First-principles data

Ga2TeSe (P-6m2), Ge substituting for Ga (next to 1 Ga and 3 Te), 1 in 16 | rev-vdW-DF2 (remark: doubtful: it includes the strain energy of another functional's geometry) | energy of substitution: 0.96 eV
rhombohedral WSiC2(11-20) (R3m), 6.2 Å film | PBE | mean NN distance: 1.884 Å | distance between the top and bottom atomic planes of the slab: 4.903 Å | min. internuclear distance: 1.805 Å
Mg (Fm-3m), (311) surface, 9.5 Å film | PBEsol+D3(BJ) | DOS within ~0.2 eV of EF: 0.527 states/eV per atom
RbTiPBr2 (P-6m2) | PET-OMat-S (machine-learned potential) | ΔHf: -1.08 eV/atom
trigonal Cd2AsCl(11-20) (P3m1), 4.5 Å film | r2SCAN+D3(BJ) | ionisation energy: 5.71 eV
eta-Sn4Au(001) (Ccce), 6.6 Å film | PET-MAD-S 1.6 (machine-learned potential) | E_surf: 0.41 J/m²
monoclinic ZnSn2O3(100) (C2/m), 8.9 Å film | LDA | ionisation energy: 5.16 eV
cubic Ru2P(111) (Fm-3m), 12.7 Å film | r2SCAN | E_surf: 1.90 J/m²
Sn3SSe5, neutral Se vacancy (site 1 of 5) in a sheet, 27-atom cell | PBEsol | separation of the outermost nuclei along the surface normal: 3.554 Å | average outward movement of the atoms coordinating the defect site: 0.120 Å | maximum atomic displacement in the host lattice: 0.510 Å
orthorhombic In2Ca3As4(001) (Pnnm), 8.7 Å film | HSE06@PBE | theoretical VBM–CBM gap: 0.92 eV
monoclinic H4MgCdO4 (C2/m) | PBE+D3(BJ) | ΔHf: -1.43 eV/atom
trigonal InSc2Y3N6 (P3m1), point defect Hf_Sc (site 1 of 2), 1 in 6 | PBEsol | unit-cell parameter a: 3.328 Å | lattice constant c: 16.18 Å | average distance from the dopant site to its 6 nearest neighbors: 2.239 Å | change in cell volume per atom: 0.013 %
monoclinic Mo3ZrTe8 (Pm) | r2SCAN+D3(BJ) | unit-cell parameter a: 6.556 Å | cell length b: 3.530 Å | lattice constant c: 13.51 Å
InBi2SbTe6, nanosheet | LDA (remark: doubtful) | ionisation energy: 5.27 eV
Mg3Br4Cl2, nanosheet | r2SCAN+D3(BJ) | electron affinity: 1.78 eV
wurtzite InN (P63mc), (11-20) surface, 5.3 Å film | PBE | ionisation energy: 5.20 eV
orthorhombic Al6NbTa (Cmmm), point defect Va_Al^{0} (site 1 of 3), 32-atom cell, from the pure elements | r2SCAN | defect formation energy: 2.39 eV
monoclinic Ru2GeSi (P2_1) | PBE | volume: 14.0 Å3/atom
rhombohedral SnPbSSe (R3m) | PET-OMat-S (machine-learned potential) | ΔHf: -0.49 eV/atom
orthorhombic WSnO5 (Pmc2_1) | r2SCAN | volume: 15.8 Å3/atom
Ta2NbSi9C12 (P31m) | PBE | DOS within ~0.4 eV of EF: 0.286 states/eV per atom | E_mix (ref. TaSi3C4 and NbSi3C4, both P3m1): -0.026 meV atom⁻¹
In8AlGaP6As4 (P1) | PET-OMAD-S (machine-learned potential) | longitudinal wave velocity of the polycrystalline aggregate: 4.543 km s⁻¹ | transverse sound velocity vt of the polycrystalline aggregate: 2.453 km s⁻¹ | Debye temperature ΘD from the average sound velocity: 277.5 K
Na2ZnGeO4 (C2221) | SevenNet-0 (machine-learned potential) | incompressibility: 64 GPa
Ge2Sn6PO15 (Pmm2) | PBE | theoretical energy gap between occupied and unoccupied states: 0.000 eV
monoclinic SnSSe (Cm), nanosheet, 2 layers | PET-OMAD-S+D3(BJ) (machine-learned potential) | energy of cleavage: 0.58 J/m²
trigonal InGa2SbBi2 (P3m1), point defect Va_Sb^{0}, 24-atom cell, from the pure elements | r2SCAN | defect formation energy: 2.42 eV
triclinic CdCa3C4O12 (P-1) | r2SCAN | density: 3.179 g/cm^3 | mean NN distance: 1.499 Å | unit-cell parameter a: 4.449 Å | cell length b: 6.577 Å | lattice constant c: 8.438 Å | average distance d_avg from Ca to the 6 nearest atoms: 2.365 Å
LiCaN (Pnma), neutral Ca vacancy, 24-atom cell, from the pure elements | PBEsol | defect formation energy: 4.40 eV
monoclinic Al2GaIn2Sb5 (Cm), point defect Hg_In (site 1 of 2), 25% Hg | r2SCAN | unit-cell parameter a: 14.83 Å | cell length b: 4.396 Å | lattice constant c: 10.99 Å | average distance from the dopant site to its 4 nearest neighbors: 2.798 Å | change in cell volume per atom: -0.578 %
tetragonal Ni2B(101) (I4/mcm), 6.4 Å film | vdW-DF-cx | DOS within ~0.2 eV of EF: 0.647 states/eV per atom
monoclinic Sn4Ag3AuCuNi3 (P2/m) | PBE | volume: 18.0 Å3/atom
orthorhombic ZnSn3O4 (Pmm2) | rVV10 | volume: 18.4 Å3/atom